DFT results

At the TASK level, a silicon vacancy (V_Si) near the interface of SiO₂ with (001)-oriented Si₀.₇₅Ge₀.₂₅ coherently strained to silicon (d_int = 3.5 Å (in Si₀.₇₅Ge₀.₂₅, from interface #1)) (remark: one site in one model; a nearby site is lower; a lower state of another sort isn't counted; includes a wider rearrangement of the stack; the same calculation in HSE06 missed its lab check) shows a transition level above valence band of Si0.75Ge0.25 (0/-1) of 0.31 eV and a transition level above valence band of Si0.75Ge0.25 (-1/-2) of 0.38 eV.